Calculated properties

[DFT (PBEsol)] CCuNTe (P63mc): speed of sound (shear waves, polycrystal) = 1.899 km s⁻¹, Debye temperature (elastic) = 224.1 K
[DFT (PBEsol)] MgCu2-type Al2Er, under biaxial strain of +2.4% in the (001) plane: volume = 20.4 Å³/atom
[DFT (PBEsol)] GeMg2O4 (Fd-3m): total (electronic + ionic) dielectric constant = 8.4
[DFT-LDA] Cd4O5Sn (I4): calculated energy gap = 0.92 eV
[PBEsol+DMFT] S4VW (Cm): largest persistent d-electron local moment in the paramagnet = 0.279 μB, maximum short-time (τ = 0) d-shell moment = 1.797 μB, quasiparticle mass enhancement 1/Z = 1.209
[PET-OMAD-S (machine-learned potential)] AgZnGaS3 (Cm), +2% biaxial strain in the (001) plane: volume = 20.8 Å³/atom
[vdW-DF] BaSrPd2Rh4In8 (P2/m) (remark: doubtful: it includes the strain energy of another functional's geometry): enthalpy of formation = -0.33 eV atom⁻¹
[HSE06 hybrid DFT] Cs2O2Pd (Immm): calculated energy gap = 2.46 eV